DFT results

With DD-RSH-CAM, we obtain for Ga replacing Ba in rhombohedral TiBaO3 (#160) a distance from the Ga atom to its nearest neighbour, O (charge +1) of 1.89 Å, a displacement of the Ga atom from the lattice site (charge +1) of 1.34 Å, a distance from the Ga atom to its nearest neighbour, O (charge -1) of 2.44 Å and a displacement of the Ga atom from the lattice site (charge -1) of 0.37 Å.

With r2SCAN ΔSCF on r2SCAN+rVV10 geometries, we obtain for a surface Ru atom (bonded to 9 Ru, and to Cl of the adsorbate; 1.2 Å below the adsorbate-free surface's top heavy atom; one of 3 alike) beside reacted MoOCl4 (split into Cl3MoO (on O and Ru) and Cl (on Ru)) on Ru(0001), with a quarter layer of O in hcp hollows (2×2) (coverage 0.99 per nm²) (remark: its lab check passed, but had no case like this; other products may be lower) a core-level Ru 3d5/2 binding energy (from the Fermi level, calibrated to one measured line) of 279.68 eV, a core-level Ru 3d5/2 binding-energy shift (relative to the substrate's own line) of -0.32 eV, an initial-state part of the Ru 3d5/2 shift (relative to the substrate's own line) of -0.29 eV and a final-state (screening) part of the Ru 3d5/2 shift (relative to the substrate's own line) of -0.03 eV.

With HSE06 on r2SCAN geometries, we obtain for an O atom (bonded to 2 Ga and 2 Zn; 3.72 Å from the defect) at an O vacancy (charge 0; the missing O was bonded to 2 In, 1 Ga and 1 Zn; nearest metals Ga at 1.5 Å, Zn at 2.2 Å, In at 2.3 Å, In at 2.8 Å and Ga at 3.3 Å) in a-InGaZnO4 cooled at a rate of 270 × 10¹² K/s (remark: such values missed their lab check; a learned potential made the glass) a quadrupole coupling C_Q of ¹⁷O of 2.73 MHz.

Calculations on interstitial Mg in alpha-MoTe2 with r2SCAN+rVV10 yield a distance from the Mg atom to its nearest neighbour, Te (charge +2) of 2.80 Å, a distance from the Mg atom to its nearest neighbour, Te (charge +1) of 2.80 Å and a distance from the Mg atom to its nearest neighbour, Te (charge 0) of 2.80 Å.

Calculations on an isolated system of one neutral magnesium atom and one neutral lanthanum atom (lowest-energy electronic solution found, classical scattering integral over the repulsive part of the pair potential, Mg impact on La at rest, energy as E_lab) with scalar-relativistic r2SCAN (remark: not checked against measurements) yield a nuclear stopping cross section (at 117 eV) of 128 eV Å², a nuclear stopping cross section (at 352 eV) of 210 eV Å², a nuclear stopping cross section (at 1175 eV) of 350 eV Å² and a nuclear stopping cross section (at 3525 eV) of 496 eV Å².

Calculations on a surface Si atom (bonded to 4 Si, and to Hf of the adsorbate; 1.6 Å below the adsorbate-free surface's top heavy atom) beside reacted HfCl4 (split into Cl2Hf (on Si) and 2 × Cl (on Si)) on bare (100)-oriented silicon surface with asymmetric dimers in a primitive (2×2) pattern (θ = 0.85 nm⁻²) with HSE06 ΔSCF on r2SCAN+rVV10 geometries (remark: its lab check passed, but had no case like this; other products may be lower) yield a core-level Si 2p3/2 binding energy (from the vacuum level of the adsorbate-free surface, calibrated to one measured line) of 104.30 eV and a core-level Si 2p3/2 binding-energy shift (relative to the substrate's own line) of 0.00 eV.

Calculations on off-center Cl on Nb's site in Al3Nb (I4/mmm) (D022 structure) with PBEsol + defect scattering theory (remark: not checked against measurements; only the initial slope, as a whole at.% may add far less) yield a residual resistivity in the dilute limit (averaged over directions) of 107 μΩ cm per at.%.

With r2SCAN-D4//ωB97X-D3(BJ), we obtain for Cl atom loss from gaseous RuClBr2 to form RuBr2 (remark: not checked against measurements) a bond dissociation energy at 0 K of 2.89 eV.

With ωB97M-V//ωB97X-D3(BJ), we obtain for the gas-phase dissociation GaCl3(C2H4)⁺ (in loosely held pieces) → GaCl3 + C2H4⁺ (remark: not checked against measurements; DFT may falsely share the charge between the ion's pieces) a dissociation energy at 0 K of 0.77 eV.

With r²SCAN, we obtain for interstitial N in monoclinic HfO2 (charge 0, at a 3-fold site of O, C1 symmetry, local vibrational mode: the only one, mainly a stretch of O-N) (remark: its lab check passed, but had no case like this) an isotope shift of the harmonic wavenumber (¹⁵N in place of ¹⁴N at the defect's N) of -16.1 cm-1 and an isotope shift of the harmonic wavenumber (¹⁸O in place of ¹⁶O at an O 1.40 Å from the defect's N) of -28.3 cm-1.

With harmonic transition-state theory on RPBE//rev-vdW-DF2, we obtain for SiCl2CH3(ads) → SiClCH3(ads) + Cl(ads) on Si-terminated TaSi2(10-12) a log10 of the forward rate constant in s⁻¹ (200 °C) of 8.9, a log10 of the forward rate constant in s⁻¹ (300 °C) of 9.5, a log10 of the forward rate constant in s⁻¹ (400 °C) of 9.9 and a log10 of the backward rate constant in s⁻¹ (300 °C, per site at unit coverages) of 7.6.

Calculations on interstitial Ni in C (#227) (charge state 0, 1×10²⁰ defects per cm³) with r2SCAN + T-matrix and Boltzmann transport (remark: this method missed its lab check) yield a mean phonon-defect scattering rate (4 THz) of 36 ns⁻¹, a mean phonon-defect scattering rate (6 THz) of 390 ns⁻¹, a mean phonon-defect scattering rate (8 THz) of 70 ns⁻¹, a mean phonon-defect scattering rate (12 THz) of 83 ns⁻¹, a mean phonon-defect scattering rate (16 THz) of 160 ns⁻¹ and a mean phonon-defect scattering rate (24 THz) of 170 ns⁻¹.

With a mean-field microkinetic model on RPBE//rev-vdW-DF2 (worse than guessing on published processes), we obtain for thermal ALD of Mo on Mo(110) from MoCp(CO)2(NO), then CH3CH2OH (doses: 10 Pa for 2 s then 100 Pa for 10 s, with 5 s purges) (remark: this model missed its lab check; the model has no sink for the precursor's carbon, so any that stays limits growth; no growth of Mo, with solid C favoured; that may be false, as this functional puts deposition too far uphill) a net Mo growth per cycle (100 °C) of 0.00 atoms/nm², a net Mo growth per cycle (200 °C) of 0.00 atoms/nm², a net Mo growth per cycle (300 °C) of 0.00 atoms/nm² and a net Mo growth per cycle (400 °C) of 0.00 atoms/nm².

Calculations on the gas-phase dissociative ionization e⁻ + Ir(MeCp) → Ir + MeCp⁺ + 2 e⁻ with ωB97M-V//ωB97X-D3(BJ) (remark: not checked against measurements; includes a large, rough spin-orbit shift; a ground state's spin is unsure) yield a thermochemical threshold energy at 0 K of 10.83 eV.

With RPBE-D3//r2SCAN+rVV10, we obtain for ClF3 adsorbed on α-cristobalite SiO2(101) with 4.9 Si-CH3 per nm² (coverage 0.61 per nm², intact) (remark: not checked against measurements; at best metastable, as a reacted form is lower in r2SCAN+rVV10) an adsorption energy (negative if bound) of -0.34 eV.

With HSE06, we obtain for Pd2BaAs2 (#139) (cell and coordinates from the r²SCAN meta-GGA) a mean Fermi velocity of 7.87 ×10⁵ m/s.